Calculated properties

## CaRhP [P6̄m2, No. 187]
MS2 results
remark: doubtful: it includes the strain energy of another functional's geometry
E_form: -0.82 eV/atom